First-principles data

PdCu in R-3m, No. 166 by r2SCAN meta-GGA -> CIELAB lightness L* 84, CIELAB a* 0.00, CIELAB yellow-blue coordinate b* 5, C* value in CIELAB color space 5
Mg6GaO8 in Fm-3m, No. 225 by r2SCAN meta-GGA -> ε′(633 nm) 1.2, imaginary part of the dielectric function at 633 nm 1.1
InGa2Ge2 in I4/mmm, No. 139 by r2SCAN meta-GGA -> electric field gradient Vzz at In -3.12 ×10²¹ V/m², EFG asymmetry (In) 0.00, absolute value of the nuclear quadrupole coupling constant of indium 58.2 MHz, maximum indium nuclear quadrupole resonance (NQR) frequency 9.69 MHz, electric field gradient Vzz at Ga -1.07 ×10²¹ V/m², EFG asymmetry (Ga) 0.00
hexagonal NbSi2 by r2SCAN meta-GGA -> average interband dielectric loss factor ε″ over the 800–2500 nm band 15
Sr2FeScAsO3 in P4/nmm by r2SCAN meta-GGA -> hull distance 0.0 meV/atom, atomization energy per atom 5.53 eV per atom, ρ 5.06 g/cm3
Pd4BiSb in C2/m by r2SCAN meta-GGA -> first-neighbor distance r(Pd–Bi) 2.77 Å, first-neighbor distance r(Pd–Sb) 2.78 Å
LaMg2 in P6/mmm, No. 191 by r2SCAN meta-GGA -> 450 nm reflectance 66 %, 550 nm reflectance 71 %, 633 nm reflectance 69 %, 650 nm reflectance 68 %
Zr6MnAs2 in P-62m, No. 189 by r2SCAN meta-GGA -> 4d-projected local density of states at the Fermi level per eV per zirconium atom 0.70, 3d-projected local density of states at the Fermi level per eV per manganese atom 0.50, 4s-projected local density of states at the Fermi level per eV per arsenic atom 0.005, 4p-projected local density of states at the Fermi level per eV per arsenic atom 0.073
LaHfCu in P4/nmm, No. 129 by r2SCAN meta-GGA -> mean net atomic charge of La from Bader analysis 0.50 e, mean net atomic charge of Hf from Bader analysis 0.82 e, mean net atomic charge of Cu from Bader analysis -1.25 e
Rb3FeCl5 in I422, No. 97 by HSE06 hybrid DFT -> calculated E_gap 3.68 eV
Y6Ir2Ga in Immm, No. 71 by r2SCAN meta-GGA -> Ga 4p electron count per atom (filled states) 2.6, Ga 4p-band center vs. EF (occupied states) -1.64 eV
Sr2AsI in R-3m, No. 166 by r²SCAN+rVV10 -> VB1–VB2 splitting 0.00 eV
TaIrS4 in Pmn21, No. 31 by r²SCAN+rVV10 -> shear elastic modulus 26.4 GPa, elastic modulus (E) 67.2 GPa, Poisson's coefficient ν 0.27, ρ 7.17 g/cm3, incompressibility K 35.1 GPa, universal anisotropy index (5G_V/GR + KV/KR − 6) 10
RhPdGa2 in P4/mmm, No. 123 by r2SCAN meta-GGA -> CIELAB lightness L* 74, CIELAB a* 3, CIELAB yellow-blue coordinate b* 3, C* value in CIELAB color space 5
K2Cu2TiTe4 in C222, No. 21 by r²SCAN+rVV10 -> Te 5s electron count per atom (filled states) 1.8, occupied Te 5s band center relative to the valence band maximum -11.14 eV, Te 5p electron count per atom (filled states) 4.8, occupied Te 5p band center relative to the valence band maximum -2.67 eV
LaNpO2Cl2 in P4mm, No. 99 by r²SCAN shifted to the HSE06 gap -> no(589 nm) 2.11, refractive index along the c axis at 589 nm 2.03